Relaxed structures from a DFT study of ZrCl4 adsorbed on bare Ge(111), with adatoms and rest atoms (2×2)

They can include metastable forms and reference structures, such as a clean host or a free molecule. Learned potentials proposed many of the starting structures, and made any amorphous part.

A slab (Cl4Ge75H12Zr), relaxed in r2SCAN+rVV10 with the first 36 atoms held:
92
Lattice="13.8561 0 0 -6.928 11.9997 0 0 0 31" pbc="T T F"
H 0.021 0.011 5.003
H 6.934 0.01 5
H 3.463 1.998 5.003
H 10.391 2.024 5.003
H 0.006 4.01 5
H 6.949 4.011 5.003
H 3.463 6.024 5.003
H 10.391 5.998 5.003
H 0.021 8.011 5.003
H 6.934 8.01 5
H -3.465 10.024 5.003
H 3.463 9.998 5.003
Ge 0 0 6.544
Ge 6.928 0 6.544
Ge 3.464 2 6.544
Ge 10.392 2 6.544
Ge 0 4 6.544
Ge 6.928 4 6.544
Ge -3.464 6 6.544
Ge 3.464 6 6.544
Ge 0 8 6.544
Ge 6.928 8 6.544
Ge -3.464 10 6.544
Ge 3.464 10 6.544
Ge 4.619 0 7.36
Ge 11.547 0 7.36
Ge 1.155 2 7.36
Ge 8.083 2 7.36
Ge -2.309 4 7.36
Ge 4.619 4 7.36
Ge 1.155 6 7.36
Ge 8.083 6 7.36
Ge -2.309 8 7.36
Ge 4.619 8 7.36
Ge -5.773 10 7.36
Ge 1.155 10 7.36
Ge 4.7 0.007 9.796
Ge 11.545 0 9.834
Ge 8.043 1.936 9.795
Ge 1.121 2.07 9.794
Ge -2.241 4.005 9.787
Ge 4.62 4.005 9.847
Ge 1.12 5.939 9.794
Ge 8.044 6.072 9.795
Ge -2.311 8.011 9.834
Ge 4.7 8.004 9.796
Ge 8.046 9.931 9.796
Ge 1.119 10.077 9.796
Ge 9.229 4.003 10.248
Ge 2.309 8.006 10.241
Ge -4.619 11.998 10.241
Ge 9.257 0.008 10.737
Ge 5.767 2.019 10.741
Ge 12.692 1.991 10.698
Ge 2.32 4.004 10.739
Ge -1.165 6.018 10.698
Ge 5.767 5.989 10.74
Ge -4.6 7.999 10.736
Ge -1.159 9.991 10.731
Ge 5.768 10.018 10.731
Ge 2.36 0.007 12.622
Ge 9.25 4.018 12.621
Ge 2.36 8.033 12.621
Ge 9.082 0.013 13.24
Ge 5.876 1.868 13.248
Ge -1.102 2.075 13.184
Ge -1.098 5.945 13.183
Ge 5.872 6.151 13.248
Ge 9.082 8.012 13.239
Ge 5.871 9.858 13.233
Ge -1.062 10.161 13.233
Ge 2.222 4.013 13.257
Ge 0.135 8.03 13.748
Ge -6.793 11.988 13.748
Ge 3.435 1.898 13.819
Ge 10.337 2.105 13.787
Ge 7.056 4.009 13.774
Ge 10.341 5.919 13.791
Ge 3.431 6.127 13.813
Ge 3.435 9.934 13.794
Ge -3.497 10.089 13.788
Ge -0.036 4.008 14.242
Ge 6.94 0.004 14.498
Ge 6.94 8.01 14.498
Ge 9.299 4.009 15.245
Ge 2.295 8.03 15.22
Ge -4.633 11.984 15.22
Cl -0.847 6.388 16.647
Cl -0.835 1.633 16.652
Zr -0.716 4.011 17.048
Cl 10.964 4.007 18.028
Cl 1.129 4.018 18.475

A slab (Cl4Ge75H12Zr), relaxed in r2SCAN+rVV10 with the first 36 atoms held:
92
Lattice="13.8561 0 0 -6.928 11.9997 0 0 0 31" pbc="T T F"
H 0.021 0.011 5.003
H 6.934 0.01 5
H 3.463 1.998 5.003
H 10.391 2.024 5.003
H 0.006 4.01 5
H 6.949 4.011 5.003
H 3.463 6.024 5.003
H 10.391 5.998 5.003
H 0.021 8.011 5.003
H 6.934 8.01 5
H -3.465 10.024 5.003
H 3.463 9.998 5.003
Ge 0 0 6.544
Ge 6.928 0 6.544
Ge 3.464 2 6.544
Ge 10.392 2 6.544
Ge 0 4 6.544
Ge 6.928 4 6.544
Ge -3.464 6 6.544
Ge 3.464 6 6.544
Ge 0 8 6.544
Ge 6.928 8 6.544
Ge -3.464 10 6.544
Ge 3.464 10 6.544
Ge 4.619 0 7.36
Ge 11.547 0 7.36
Ge 1.155 2 7.36
Ge 8.083 2 7.36
Ge -2.309 4 7.36
Ge 4.619 4 7.36
Ge 1.155 6 7.36
Ge 8.083 6 7.36
Ge -2.309 8 7.36
Ge 4.619 8 7.36
Ge -5.773 10 7.36
Ge 1.155 10 7.36
Ge 11.577 0.011 9.821
Ge 8.086 2.002 9.797
Ge 1.084 2.079 9.816
Ge -2.282 3.993 9.816
Ge 4.6 4.018 9.816
Ge 1.108 5.932 9.804
Ge 8.073 6.007 9.802
Ge -2.271 8.016 9.835
Ge 4.706 7.974 9.814
Ge 8.03 9.964 9.774
Ge 1.119 10.059 9.78
Ge -2.24 11.99 9.777
Ge 2.303 0.017 10.235
Ge 2.311 7.995 10.245
Ge 5.751 2.015 10.587
Ge 9.258 4.019 10.552
Ge -4.6 8.021 10.572
Ge 2.341 11.991 10.596
Ge 2.319 4.001 10.746
Ge -1.173 6.001 10.735
Ge 5.76 10.006 10.725
Ge 12.662 1.996 10.802
Ge 5.792 5.953 10.757
Ge -1.14 10.017 10.768
Ge 2.283 0.062 12.622
Ge 2.334 7.986 12.634
Ge 9.231 0.017 13.03
Ge 5.784 1.975 13.018
Ge 9.207 3.95 12.963
Ge -4.644 8.119 13.005
Ge 5.84 9.916 13.239
Ge 2.115 4.017 13.263
Ge -1.035 5.91 13.253
Ge 5.84 5.924 13.289
Ge -1.044 10.164 13.319
Ge -1.191 2.116 13.351
Ge 10.359 6.05 13.628
Ge 3.405 1.934 13.739
Ge 0.115 0.023 13.82
Ge 3.401 6.096 13.816
Ge 0.15 8.025 13.835
Ge 3.407 9.905 13.761
Ge -3.499 10.176 13.791
Ge 7.061 0.216 14.123
Ge 10.218 1.996 14.096
Ge 7.013 3.809 14.074
Ge 7.028 7.936 14.075
Ge -0.037 4.001 14.518
Ge 2.328 0.008 15.236
Ge 2.339 8.036 15.248
Ge 8.111 2.064 15.869
Cl 9.741 6.186 15.917
Zr 7.572 7.608 16.772
Cl 5.613 8.868 17.113
Cl 6.883 5.585 17.734
Cl -4.741 9.047 17.803

A slab (Cl4Ge75H12Zr), relaxed in r2SCAN+rVV10 with the first 36 atoms held:
92
Lattice="13.8561 0 0 -6.928 11.9997 0 0 0 31" pbc="T T F"
H 0.021 0.011 5.003
H 6.934 0.01 5
H 3.463 1.998 5.003
H 10.391 2.024 5.003
H 0.006 4.01 5
H 6.949 4.011 5.003
H 3.463 6.024 5.003
H 10.391 5.998 5.003
H 0.021 8.011 5.003
H 6.934 8.01 5
H -3.465 10.024 5.003
H 3.463 9.998 5.003
Ge 0 0 6.544
Ge 6.928 0 6.544
Ge 3.464 2 6.544
Ge 10.392 2 6.544
Ge 0 4 6.544
Ge 6.928 4 6.544
Ge -3.464 6 6.544
Ge 3.464 6 6.544
Ge 0 8 6.544
Ge 6.928 8 6.544
Ge -3.464 10 6.544
Ge 3.464 10 6.544
Ge 4.619 0 7.36
Ge 11.547 0 7.36
Ge 1.155 2 7.36
Ge 8.083 2 7.36
Ge -2.309 4 7.36
Ge 4.619 4 7.36
Ge 1.155 6 7.36
Ge 8.083 6 7.36
Ge -2.309 8 7.36
Ge 4.619 8 7.36
Ge -5.773 10 7.36
Ge 1.155 10 7.36
Ge 4.704 0.008 9.796
Ge 11.549 0.007 9.837
Ge 8.047 1.938 9.796
Ge 1.12 2.074 9.795
Ge -2.224 4.006 9.795
Ge 4.623 4.006 9.839
Ge 1.12 5.937 9.794
Ge 8.048 6.073 9.796
Ge -2.307 8.006 9.838
Ge 4.704 8.005 9.796
Ge 8.046 9.937 9.794
Ge 1.119 10.074 9.795
Ge 2.314 0.004 10.235
Ge 9.244 4.003 10.241
Ge 2.314 8.004 10.235
Ge 9.256 0.005 10.73
Ge 5.77 2.022 10.735
Ge 12.697 1.99 10.728
Ge 2.33 4.005 10.73
Ge -1.159 6.021 10.728
Ge 5.77 5.989 10.734
Ge -4.6 8.005 10.73
Ge -1.161 9.989 10.727
Ge 5.767 10.021 10.727
Ge 2.318 0.015 12.617
Ge 9.234 4.022 12.623
Ge 2.317 8.027 12.617
Ge 9.069 0.009 13.233
Ge 5.865 1.869 13.238
Ge -1.065 2.151 13.23
Ge 2.148 4.014 13.23
Ge -1.06 5.87 13.229
Ge 5.861 6.152 13.238
Ge 9.069 8.021 13.233
Ge 5.862 9.87 13.227
Ge -1.071 10.152 13.227
Ge 0.11 0.008 13.768
Ge 3.419 1.925 13.764
Ge 10.345 2.092 13.755
Ge 7.039 4.01 13.799
Ge 10.349 5.936 13.758
Ge 3.415 6.102 13.759
Ge 0.109 8.012 13.767
Ge 3.419 9.926 13.775
Ge -3.514 10.102 13.771
Ge 6.925 0.002 14.486
Ge 0.003 4.008 14.484
Ge 6.925 8.015 14.486
Ge 2.315 0.017 15.2
Ge 9.287 4.008 15.202
Ge 2.315 8.004 15.2
Cl 4.529 4.004 16.542
Cl 7.678 2.064 17.746
Cl 7.685 5.955 17.744
Zr 6.412 4.012 17.929
Cl 5.574 4.019 20.092

A slab (Cl4Ge75H12Zr), relaxed in r2SCAN+rVV10 with the first 36 atoms held:
92
Lattice="13.8561 0 0 -6.928 11.9997 0 0 0 31" pbc="T T F"
H 0.021 0.011 5.003
H 6.934 0.01 5
H 3.463 1.998 5.003
H 10.391 2.024 5.003
H 0.006 4.01 5
H 6.949 4.011 5.003
H 3.463 6.024 5.003
H 10.391 5.998 5.003
H 0.021 8.011 5.003
H 6.934 8.01 5
H -3.465 10.024 5.003
H 3.463 9.998 5.003
Ge 0 0 6.544
Ge 6.928 0 6.544
Ge 3.464 2 6.544
Ge 10.392 2 6.544
Ge 0 4 6.544
Ge 6.928 4 6.544
Ge -3.464 6 6.544
Ge 3.464 6 6.544
Ge 0 8 6.544
Ge 6.928 8 6.544
Ge -3.464 10 6.544
Ge 3.464 10 6.544
Ge 4.619 0 7.36
Ge 11.547 0 7.36
Ge 1.155 2 7.36
Ge 8.083 2 7.36
Ge -2.309 4 7.36
Ge 4.619 4 7.36
Ge 1.155 6 7.36
Ge 8.083 6 7.36
Ge -2.309 8 7.36
Ge 4.619 8 7.36
Ge -5.773 10 7.36
Ge 1.155 10 7.36
Ge 4.693 0.015 9.803
Ge 11.585 0.013 9.813
Ge 8.062 1.977 9.786
Ge 1.11 2.076 9.798
Ge -2.249 4.01 9.8
Ge 4.61 4.028 9.825
Ge 1.097 5.937 9.809
Ge 8.067 6.041 9.802
Ge -2.311 7.995 9.849
Ge 4.7 8.009 9.787
Ge 8.049 9.931 9.795
Ge 1.114 10.057 9.785
Ge 2.302 0.007 10.246
Ge 2.315 8.001 10.24
Ge 9.253 3.999 10.392
Ge 9.274 -0.001 10.6
Ge 5.768 2.046 10.69
Ge 12.695 2.003 10.739
Ge 2.324 4.005 10.732
Ge 5.772 6.003 10.703
Ge -4.607 7.998 10.731
Ge -1.165 9.993 10.728
Ge 5.769 10.018 10.724
Ge -1.181 6.011 10.782
Ge 2.27 7.899 12.622
Ge -4.628 11.969 12.634
Ge 9.266 3.916 12.766
Ge 2.404 11.972 13.042
Ge -1.1 2.117 13.238
Ge 5.769 2.071 13.187
Ge 2.113 3.986 13.236
Ge 5.835 6.166 13.18
Ge 9.054 7.963 13.223
Ge 5.865 9.841 13.227
Ge -1.146 5.822 13.312
Ge -1.14 9.996 13.255
Ge 3.422 9.828 13.741
Ge 7.024 0.063 13.763
Ge 3.356 1.887 13.805
Ge 3.412 6.047 13.775
Ge -3.572 10.065 13.822
Ge -6.847 11.989 13.77
Ge 7.032 4.11 13.861
Ge 10.254 5.886 13.911
Ge 0.119 7.922 13.852
Ge 10.367 2.013 13.972
Ge -0.014 3.959 14.507
Ge 6.913 7.982 14.475
Ge 2.353 7.998 15.23
Ge -4.669 11.987 15.239
Ge 8.977 4.259 15.484
Cl 7.396 0.449 15.979
Cl 3.949 11.696 16.626
Zr 9.894 1.869 16.788
Cl 11.78 3.081 17.438
Cl 8.4 2.229 18.584
